single Pt atom adsorbed on Co(0001) at a biaxial strain of −1.5%
functional: r²SCAN+rVV10
remark: this method missed its lab check on metal adatoms
adsorption energy from the free atom (negative if bound): -5.305 eV

hydroxylated α-Al2O3(0001) surface with 15.3 bridging OH groups per nm², band of the O-H stretch of OH bonded to two Al (one mode per cell) at the reacting site before the step O-SiMe3* + Al2Me6 → O-Al2Me5* + SiMe4 (earlier: SiMe3(NMe2) binds at O-H and loses NMe2 as HNMe2), slab model with a cell area of 1.4 nm²
functional: GGA-PBEsol
mean length of the stretching bonds: 0.968 Å

amorphous GaZnO_x (Ga/Zn = 1/1), O atom (bonded to 2 Ga and 1 Zn; 3.61 Å from the defect) at interstitial H (charge -1; as a hydroxyl; nearest metals Ga at 2.4 Å, Zn at 2.5 Å, Zn at 2.5 Å, Ga at 2.8 Å and Ga at 3.0 Å)
functional: r²SCAN
remark: not checked against measurements; a learned potential made the glass; metals trap two of the electrons; without the cell's charged background, about 0.2 eV higher per unit of positive charge; with the core hole its sign may differ
initial-state O 1s binding-energy shift (relative to its element's mean in the defect-free film): -0.20 eV
initial-state O 1s binding-energy shift (relative to the same atom without the defect): -0.05 eV

reaction Al(CH3)2Cl* → Al(CH3)2* + Cl* on Al-terminated Al3Ti(110) precovered with 3.6 N(CH3)2 per nm², periodic surface cell of 1.4 square nanometres
functional: rev-vdW-DF2
remark: this method missed its lab check on clean surfaces' barriers; the layer rearranges into a higher form than its reference, and a lower one may exist; it binds differently on the clean surface; the clean surface's value is doubtful
energy of the transition state less that on the clean surface, both relative to the gas: 0.93 eV

added Ni atom in a-Zr2Al2O7, q = +1 e, Fermi level in mid-gap, arithmetic mean over the global-minimum sites of the cells
functional: r²SCAN+rVV10 on r²SCAN geometries
remark: not checked against measurements; a learned potential made the glass
solution energy (against bulk Ni): 0.93 eV
solution energy (against a free Ni atom): -3.92 eV

bcc Ta Σ5 (310)[001] symmetrical tilt grain boundary with Si impurity, solute on the Ta site 1.0 Å away from the interface plane, boundary area of 1.04 nm² per solute atom
functional: r²SCAN
remark: this method missed its lab check
segregation energy from a substitutional site in bulk Ta (negative if bound): -0.62 eV

Mn_3/O-TiN(111) (full O layer on the next N sites), minimum-energy surface-parallel geometry
functional: r²SCAN+rVV10
remark: an idealized termination
shortest Mn-Mn distance within the cluster: 2.90 Å
shortest distance to a surface O atom: 2.08 Å
net Bader charge on the cluster: 2.92 e
net Hirshfeld spin moment on the cluster: 4.7 μB
adhesion energy against the free cluster frozen in this shape (positive if bound): 6.26 eV

bare CoSi2(111), ending in a Si-Co-Si trilayer, Cl atom (bonded to Si of the surface) of reacted WOCl4 (split into Cl2OW (on Co and Si), Cl (on Si) and Cl (on Co and Si)), coverage 0.91 per nm²
functional: RPBE ΔSCF on r²SCAN+rVV10 geometries
remark: its lab check passed, but had no case like this; other products may be lower
core-level Cl 2p3/2 binding energy (from the Fermi level, calibrated to one measured line): 199.07 eV

the aqueous cleavage of the In-As bond of In(OH)2(H2O)-AsH2 (a cluster model of InAs) by OH⁻, 6 further explicit waters, etchant at 1 mol/L, hydrolysis
functional: ωB97M-V/C-PCM//B3LYP-D4
remark: this method missed its lab check; the metal has fewer neighbors than in many solids, so may react far more easily than its film; the metal may hold too few waters; ωB97M-V's barriers on metals are below measured ones
Gibbs energy barrier at 25 °C (largest rise from the reactants or any minimum reached first): 96.3 kJ/mol
log10 of the Eyring rate per bond in s⁻¹ (25 °C, 1 mol/L of etchant): -4.1

4H-carborundum, defect pair of a Ge-for-Si substitution and H in an interstitial position (Ge_Si–H_i), at the k site of Si, total magnetic moment 1 μ_B for q = 0 and 0 μ_B for q = -1
functional: DD-r²SCAN
remark: one charge is never the lowest (negative U); the pair isn't bound at some charges; such barriers missed their lab check, and real ones can be far lower
classical capture barrier from the configuration-coordinate curves (electron capture at charge 0): 0.94 eV
Marcus capture barrier (electron capture at charge 0): 0.80 eV
Marcus capture barrier (hole capture at charge -1): 0.16 eV

alpha-Ga2O3 (R-3c), interstitial Pd
functional: DD-RSH-CAM
distance from the Pd atom to its nearest neighbour, O (charge +3): 1.98 Å
distance from the Pd atom to its nearest neighbour, O (charge +2): 2.12 Å
distance from the Pd atom to its nearest neighbour, O (charge +1): 2.16 Å
distance from the Pd atom to its nearest neighbour, O (charge 0): 2.06 Å

bilayer of MoSiGeN4 (N-Ge-N-Mo-N-Si-N from the bottom) on MoSi2N4 sliding from AbBcBbA BcCaCcB to AbBcBbA CaAbAaC stacking, stacking listed bottom to top, anions in uppercase, layers strained to a common in-plane lattice constant
functional: rev-vdW-DF2
remark: not checked against measurements; this method probably binds layers somewhat too strongly
interlayer binding energy (in AbBcBbA BcCaCcB stacking): 22.10 meV/Å²
sliding barrier (out of AbBcBbA BcCaCcB stacking): 14.10 meV per unit cell
sliding barrier per area (out of AbBcBbA BcCaCcB stacking): 1.899 meV/Å²
sliding barrier (out of AbBcBbA CaAbAaC stacking): 9.44 meV per unit cell

baddeleyite (zirconium(IV) oxide), defect pair of a Cl-for-O substitution and H in an interstitial position (Cl_O–H_i), charge +1, spin 1/2, on the O site with 3 Zr at a mean 2.09 Å, about C1 symmetry, nucleus: H with 1 O at 0.97 Å and 1 Zr at 2.39 Å, part of the defect, 2.7 Å from the atom with the most spin
functional: HSE
remark: this charge is never the stable one
principal ¹H hyperfine value (smallest in size): -2.09 MHz
principal ¹H hyperfine value (middle in size): 2.75 MHz
principal ¹H hyperfine value (largest in size): 9.23 MHz

hafnon (hafnium(IV) silicate), Sb-for-Hf substitution (SbHf), charge 0, spin 1/2, about D2d symmetry, nucleus: O with 1 Si at 1.62 Å, 1 Hf at 2.11 Å and 1 Sb at 2.31 Å, 2.31 Å from the atom with the most spin, mean of 4 alike
functional: DD-PBE0 on HSE06 geometries
remark: this charge is never the stable one
isotropic ¹⁷O hyperfine coupling a: -22.3 MHz
axial ¹⁷O hyperfine coupling b (A∥ = a + 2b): -9.07 MHz
quadrupole coupling eQVzz/h of ¹⁷O: 3.28 MHz
net spin on the atom (in its Voronoi cell): 0.054 electrons

monoclinic hafnium(IV) oxide, defect pair of a Ca-for-Hf substitution and an O monovacancy (CaHf–VO), charge -1, spin 1/2, on the O site with 3 Hf at a mean 2.08 Å, about C1 symmetry, nucleus: O with 3 Hf at 2.04 to 2.18 Å, 3.73 Å from the atom with the most spin
functional: HSE
net p spin on the atom (in its PAW sphere): 0.004 electrons

CFO* → CO* + F* on Rh(100)
functional: RPBE//rev-vdW-DF2
remark: the saddle is mainly another motion than the bond's breaking
activation barrier from the adsorbed reactant: 0.21 eV

reaction SiH3CH3* → SiH2CH3* + H* on Si-terminated NbSi2(10-12) precovered with 7.8 CH3 per nm², periodic surface cell of 1.53 square nanometres
functional: optB88-vdW//rev-vdW-DF2
remark: the same calculation in rev-vdW-DF2 missed its lab check on clean surfaces' barriers; the barrier may be far too high, as the path may not begin at the reactant's lowest pose; the surface itself rearranges; the layer rearranges into a higher form than its reference, and a lower one may exist; may include a further rebuilding of the surface; it binds differently on the clean surface
energy of the transition state less that on the clean surface, both relative to the gas: 0.89 eV

amorphous InGaO_x (In/Ga = 2/1), O atom (bonded to 2 In and 1 Ga at 1.83 to 2.19 Å), defect-free, melt-quenched sample 3
functional: HSE06 on r²SCAN geometries
remark: such values missed their lab check; a learned potential made the glass
quadrupole coupling C_Q of ¹⁷O: 5.59 MHz

Cl on S's site beside Cl on S's site in the same plane in free-standing monolayer 2H-MoS2
functional: r²SCAN+rVV10
remark: such values missed their lab check
transition level above valence band (+2/+1): 0.08 eV
transition level below conduction band (+2/+1): 1.69 eV
transition level relative to the vacuum level (+2/+1): -6.08 eV
transition level above valence band (+1/0): 1.00 eV
transition level below conduction band (+1/0): 0.77 eV
transition level relative to the vacuum level (+1/0): -5.16 eV

Mg3CdTe4 (No. 215), K-for-Cd substitution (KCd), ordered compound, μi set to the pure elements
functional: rev-vdW-DF2 with HSE06 band edges
remark: not converged with the cell's size; not checked against measurements
formation energy with Fermi level in mid gap: 0.28 eV
most stable charge with Fermi level in mid gap: -1 e

Al monomer on bare ZrN(100)
functional: rev-vdW-DF2
remark: the same calculation in r2SCAN+rVV10 missed its lab check on barriers; the program warned about an electronic state
hopping diffusion barrier in the easiest direction: 1.043 eV

amorphous SiO2 slab bearing 4.1 OH per square nanometer of surface, band of the Si-O stretch of OH bonded to Si (3 modes per cell) at the reacting site before the step O-H* + O-Hf(OH)3* → (O)2Hf(OH)2* + H2O (earlier: HfCl4 binds at O-H and loses Cl as HCl, then H2O replaces the grafted group's Cl with OH, releasing HCl (three times)), slab model with a cell area of 1.5 nm²
functional: GGA-PBEsol
remark: one small patch, and a learned potential made the glass
mean length of the stretching bonds: 1.615 Å

molybdenum monophosphide (MoP) (No. 187), vacancy-mediated Mn diffusion, substitutional on the Mo site, paired with V_Mo
functional: r²SCAN
Bader charge of Mn (in the lowest state): 0.86 e
magnetic moment of Mn (in the lowest state): 3.01 μB
relaxation volume (in the lowest state): -3.2 Å³
shortest Mn-P distance (in the lowest state): 2.43 Å

cubic indium monophosphide (No. 216), defect pair of a C-for-P substitution and a C-for-P substitution (CP–CP), charge +1, spin 1/2, about Cs symmetry, nucleus: P with 4 In at 2.55 to 2.57 Å, 2.55 Å from the atom with the most spin, mean of 2 alike
functional: PBEsol on HSE06 geometries
remark: this charge is never the stable one; the isotropic part lacks core polarization; in a test radical the isotropic part was over 25% off the all-electron value
isotropic ³¹P hyperfine coupling a: 75.1 MHz
axial ³¹P hyperfine coupling b (A∥ = a + 2b): 11.7 MHz

CH3N(CH3)CH2CH2NCH2 on Al-terminated Ni2Al3(10-11)
functional: optB88-vdW//rev-vdW-DF2
remark: the same calculation in rev-vdW-DF2 missed its lab check
adsorption energy (negative if bound): -3.25 eV
formation energy (against CH4(g), NH3(g) and H2(g)): 2.87 eV

the reaction NiCl2(g) + 2/3 NH3(g) → Ni(s) + 1/3 N2(g) + 2 HCl(g)
functional: optB88-vdW//rev-vdW-DF2
remark: this method missed its lab check, putting depositions too far uphill
electronic reaction energy: -0.75 eV
reaction free energy with each gas at 1 bar (200 °C): -1.18 eV
reaction free energy with each gas at 1 bar (300 °C): -1.23 eV
reaction free energy with each gas at 1 bar (400 °C): -1.29 eV

amorphous InGaO_x (In/Ga = 1/1), Ga atom (bonded to 4 O; to 5 O without the defect; 3.98 Å from the defect) at an O vacancy with one H 3.0 Å away (charge +1; as H on metal; the missing O was bonded to 2 In and 2 Ga; the metals nearest to the vacant site are In at 2.2 Å, Ga at 2.4 Å, Ga at 2.4 Å, In at 2.8 Å and Ga at 3.4 Å)
functional: r²SCAN
remark: not checked against measurements; a learned potential made the glass; without the cell's charged background, about 0.2 eV higher per unit of positive charge; with the core hole its sign may differ
initial-state Ga 1s binding-energy shift (relative to its element's mean in the defect-free film): 0.32 eV
initial-state Ga 1s binding-energy shift (relative to the same atom without the defect): 0.18 eV

near-interface H interstitial in Si4O5N2/Si(001), 1.3 Å into Si from interface 1, 1 N bond(s) at q = +1, 1 Si bond(s) at q = -1
functional: HSE
remark: one site in one model; a metastable level; its rebonding leaves an atom further out short of a bond; this method missed its lab check; includes rebonding
mass-weighted displacement ΔQ between the charge states (0/-1): 8.7 amu^½ Å

ScF3 (bulk) (Pm-3m), etch reaction ScF3(s) + 2 N2H4(g) → ScF3(N2H4)2(g)
functional: HSE06-D3(BJ)//r²SCAN+rVV10
remark: only r2SCAN+rVV10 has a lab check's verdict
overall reaction energy per atom removed: 1.09 eV

aluminium arsenide (AlAs) (No. 216), [210] tensile deformation with full transverse and shear relaxation
functional: RPBE
remark: not checked against measurements
engineering tensile strain at the peak stress: 26.4 %

amorphous oxide with a metal composition of In:Ga:Zn = 1:2:1, O atom (bonded to 2 Ga and 1 Zn; 3.52 Å from the defect) at an O vacancy (charge +2; the missing O was bonded to 1 In and 3 Ga; nearest metals In at 2.0 Å, Ga at 2.3 Å, Ga at 2.3 Å, Ga at 2.6 Å and Ga at 3.4 Å)
functional: r²SCAN
remark: not checked against measurements; a learned potential made the glass; includes a lasting rearrangement of the glass; without the cell's charged background, about 0.2 eV higher per unit of positive charge; with the core hole its sign may differ
initial-state O 1s binding-energy shift (relative to its element's mean in the defect-free film): -0.10 eV
initial-state O 1s binding-energy shift (relative to the same atom without the defect): -0.54 eV

atomic O on the N-terminated ε-TaN(10-11) surface, 1.2 O atoms/nm², most stable site
functional: rev-vdW-DF2
height of O above the clean surface's top atoms: 0.46 Å
distance from O to the nearest Ta: 1.93 Å
Bader charge of O: -1.11 e